Computed values

Formula & Symmetry & System & Method & Remark & Result \\
\hline
SiH₂Cl₂* dissociation into SiHCl₂* and H* on Si-terminated TaSi₂(101̄2) with 15.7 preadsorbed F atoms per nm² & - & 1.53 nm² of surface per periodic cell & RPBE//rev-vdW-DF2 & the surface itself rearranges; the layer rearranges into a lower form than its reference; it may split as it lands; the layer has a lower arrangement that the search missed; counts from the reactant's rearranged layer; the search may have missed a lower arrangement of the layer; may include a further rebuilding of the surface; the reactant is unbound in this method, so this means little & activation barrier from the adsorbed reactant 2.41 eV \\
protonolysis reaction RuOF₄(g) + HCOOH(g) → RuO(HCOO)F₃(g) + HF(g) & - & - & ωB97X-D3(BJ) & - & reaction entropy at 298 K and 1 bar -30.4 J/(mol K); zero-point contribution to the reaction enthalpy -5.6 kJ/mol \\
gaseous SbHF2 & - & name: difluorohydridoantimony & G0W0@ωB97X-D3(BJ)//ωB97X-D3(BJ) & not checked against measurements & binding energy of occupied level 2 (counted from the highest, with levels of like energy grouped) 14.0 eV; binding energy of occupied level 3 (counted from the highest, with levels of like energy grouped) 14.5 eV; binding energy of occupied level 4 (counted from the highest, with levels of like energy grouped) 14.8 eV; binding energy of occupied level 5 (counted from the highest, with levels of like energy grouped) 15.3 eV; binding energy of occupied level 6 (counted from the highest, with levels of like energy grouped) 15.7 eV; binding energy of occupied level 7 (counted from the highest, with levels of like energy grouped) 16.0 eV \\
a-InZnO (In:Zn = 1:3) & - & Zn atom (bonded to 4 O and 1 H; to 4 O without the defect; 1.68 Å from the defect) at interstitial H (charge -1; as H on metal; nearest metals Zn at 1.6 Å, Zn at 1.7 Å, Zn at 2.8 Å, Zn at 3.1 Å and Zn at 3.2 Å) & LAK on r²SCAN geometries & such values missed their lab check; a learned potential made the glass; usually not the lowest form at this charge; includes a lasting rearrangement of the glass & quadrupole coupling C_Q of ⁶⁷Zn 18.2 MHz \\
Si(100)-2×1 with the dangling bond of every dimer atom saturated by one Cl & - & etch step ClF(g) → Cl (on the site's neighbour Si and a further Si) + F (on the site's own Si), with the surface's Si-Si parted, and Si-Cl formed (the first reaction of ClF near the Si-Si dimer bond of (*Si)2(*SiCl)SiCl), computational cell spanning 1.18 nm² in the surface plane & HSE06-D3(BJ)//r²SCAN+rVV10 & not checked against measurements & adsorption energy before reaction (negative if bound) -0.17 eV \\
titanium disilicide (TiSi₂) & Cmcm & Ca dissolved, chemical-potential range limited by precipitation of the pure elements or by vacancies forming spontaneously, without other compounds as competing phases & r²SCAN & this method missed its lab check & equilibrium activation energy of diffusion by Si vacancies, from its most stable site (Ti-rich) 0.49 eV; equilibrium activation energy of diffusion by Si vacancies, from its most stable site (Si-rich) 2.98 eV \\
interstitial O near the interfaces of the ZrO₂/SiO₂ stack on Si(001) & - & 1.5 Å into the amorphous SiO2 from interface 3, the second interface of SiO2 with ZrO2, bonded to 1 O + 1 Si at charge 0, bonded to 2 Si at charge -2 & HSE06 & one site in one model; this method missed its lab check & isotropic O-17 hyperfine coupling of the atom with the most spin (charge state -1) -74.0 MHz \\
loss of one H atom from adsorbed CH₃CH₂I to the Ru(0001) surface, leaving CH₃CHI* and H*, at a CH₂CHCHCH₂ precoverage of 2.0 per nm² & - & 1.02 nm² of surface per periodic cell & RPBE//rev-vdW-DF2 & an adsorbed state may be short-lived; only an estimate, as no saddle converged; further bonds break past the saddle; the top lies below the separated reactants or products & reverse activation barrier from the separately adsorbed products -0.73 eV \\
an O vacancy with added 2 H near the interface of amorphous HfO2 on amorphous SiO2 & - & 2.7 Å into the amorphous HfO2 from interface 1 & TASK & one site in one model; a metastable level in HSE06; the same calculation in HSE06 missed its lab check & transition level above valence band of amorphous HfO2 (+1/0) 1.69 eV; transition level above valence band of amorphous HfO2 (-1/-2) 4.31 eV \\
zinc-blende ZnS & F4̄3m & Cl-H pair (Cl_S–Hᵢ), q = 0, C2v & HSE06 at r²SCAN's lattice & - & mean distance from H to 2 Zn neighbours (for the defect's H, 64-site cell, one k-point) 1.705 Å; mean distance from Cl to 2 Zn neighbours (for the defect's Cl, 64-site cell, one k-point) 2.356 Å \\
β-Si3N4(0001) with 6.0 OH and 6.0 NH per nm² & - & Cl atom (bonded to B; accepting 2 H bonds from O) of intact adsorbed BCl3, coverage 0.67 per nm² & r²SCAN ΔSCF on r²SCAN+rVV10 geometries & not checked against measurements; the surface is metastable, as it has a lower form; a bond of the surface opens & core-level Cl 2p3/2 binding-energy shift (relative to Cl bonded to B in gaseous BCl3) -2.60 eV; initial-state part of the Cl 2p3/2 shift (relative to Cl bonded to B in gaseous BCl3) -1.13 eV; final-state (screening) part of the Cl 2p3/2 shift (relative to Cl bonded to B in gaseous BCl3) -1.47 eV \\
TiN(111) covered by 2/3 ML O + 1/3 ML OH, both on the N sites that continue the bulk lattice & - & surface O atom (bonded to 3 Ti, and to Zn of the adsorbate; 0.1 Å below the adsorbate-free surface's top heavy atom; one of 3 alike) beside the adsorbed product of the step O-H* + ZnEt2 → O-ZnEt* + C2H6, adsorbed at a surface density of 1.08 × 10¹⁴ per cm² & RPBE ΔSCF on r²SCAN+rVV10 geometries & its lab check passed, but had no case like this; an idealized termination; the product may have lower forms & core-level O 1s binding energy (from the Fermi level, calibrated to one measured line) 530.25 eV \\
one HF molecule on free-standing monolayer 1H-MoS2 with a vacancy of one Mo and three of its S neighbours (cut from the upper face) & - & - & RPBE-D3(0) on r²SCAN+rVV10 geometries & r2SCAN+rVV10 missed its lab check on the few such cases measured; the defect has reconstructed, with an atom moved to another site; the molecule can also react with the sheet & adsorption energy (in its physisorption well on the upper side, negative if bound) -0.146 eV \\
Al-site Ti at the commensurate RuAl(110)/TaN(0001) heterointerface, with TaN in the WC structure type and Ta-terminated & - & 1 solute per 1.51 nm², 6:10 surface unit cell match, twist angle 24.7°, TaN strain 1.6% and -0.5% & r²SCAN & this method missed its lab check; an idealized interface, with no sites tried inside the TaN; the host has moments that may be an artifact; the conductor would break within itself first & Rice-Wang change in the work of separation per solute atom (negative if embrittling) (solute on the RuAl fracture surface) -0.10 eV; change in the work of separation per area (solute on the RuAl fracture surface) -0.01 J/m² \\
zirconium disilicide (ZrSi₂) & Cmcm & Sc diffusion by exchange with a vacancy, replacing Zr, paired with a vacancy on the Zr sublattice, axis lengths c < a < b & r²SCAN & this method missed its lab check & activation energy of diffusion at a fixed vacancy concentration 5.07 eV \\
oxidative addition reaction Pt(CH₂CHCH₂)₂ + CH₄ → PtH(CH₂CHCH₂)₂(CH₃) in the gas phase & - & - & ωB97X-D3(BJ) & - & Hirshfeld charge on the Pt in the first reactant 0.27 e; C-H distance (reacting bond in the second reactant) 1.10 Å; C-H Mayer bond order (reacting bond in the second reactant) 1.00; Hirshfeld charge on the C in the second reactant -0.17 e \\
a 3-atom Ti cluster on Ag(111) & - & lowest flat-lying form & r²SCAN+rVV10 & - & shortest Ti-Ti distance within the cluster 2.46 Å; shortest distance to a surface Ag atom 2.74 Å; net Bader charge on the cluster 1.71 e; net Hirshfeld spin moment on the cluster 4.8 μB; adhesion energy against the free cluster frozen in this shape (positive if bound) 6.32 eV \\
3C-silicon carbide & F4̄3m & Mn at the Si position (MnSi), 3C polytype, charge 0, spin 3/2, about Cs symmetry, nucleus: Si with 4 C at 1.88 to 1.89 Å, 3.08 Å from the atom with the most spin, mean of 2 alike & DD-PBE0 on HSE06 geometries & the isotropic part lacks core polarization & isotropic ²⁹Si hyperfine coupling a -9.29 MHz; axial ²⁹Si hyperfine coupling b (A∥ = a + 2b) -0.75 MHz \\
β-gallium oxide & C2/m & Br at the O position (BrO), at the O site with 3 Ga neighbors (average distance 1.91 Å), spin moment 0 μB in the +3 charge state and 1 μB in the +2 charge state & HSE06 & one charge is never the lowest (negative U) & transition level above valence band (+3/+2) 0.59 eV; transition level below conduction band (+3/+2) 3.62 eV \\
HZO (HfZrO₄) & Pc & Al-W pair (AlZr–WHf), polar orthorhombic phase, Hf and Zr in alternate (001) planes, charge 0, spin 1/2, about C1 symmetry, nucleus: Hf with 7 O at 2.03 to 2.35 Å, 3.51 Å from the atom with the most spin & HSE06 & - & net spin on the atom (in its Voronoi cell) 0.003 electrons; net d spin on the atom (in its PAW sphere) 0.002 electrons \\
MoSi2 & I4/mmm & Cd migration by the interstitial mechanism & r²SCAN & not checked against measurements; may not be converged with the cell's size; a lower, disordered structure isn't counted & solution energy at the highest saddle (against bulk Cd) 8.50 eV \\
CuAl2 & I4/mcm & free-standing 1.12 nm thick (101) film, 18 atomic layers, both faces Al-terminated and cut 0.34 Å above the next Cu layer, with 4.3 F atoms/nm² adsorbed in an ordered layer on the top face & PBEsol on rescaled r²SCAN geometries & not checked against measurements; for the clean film: partly reconstructed from the ideal cut & adsorption energy per F atom (against ½ F2, negative if bound, without zero-point energy) -4.22 eV \\
gallium phosphide (GaP) & - & S-vacancy pair (SP–VGa), charge -1, spin 1/2, about Cs symmetry, nucleus: P with 4 Ga at 2.36 to 2.38 Å, 3.95 Å from the atom with the most spin, mean of 2 alike & DD-PBE0 on HSE06 geometries & the isotropic part lacks core polarization & isotropic ³¹P hyperfine coupling a 15.4 MHz; axial ³¹P hyperfine coupling b (A∥ = a + 2b) 9.70 MHz \\
interstitial Ge near the interface of HfO2/SiO2 on Si0.75Ge0.25(001) strained to Si & - & 0.9 Å into the Si0.75Ge0.25 from interface 4, the lower (001) face of Si0.75Ge0.25 against SiO2, bonded to 3 O at charge +2, bonded to 2 Si at charge -1 & HSE06 & one site in one model; this method missed its lab check & isotropic Ge-73 hyperfine coupling of the atom with the most spin (charge state +1) -171.6 MHz \\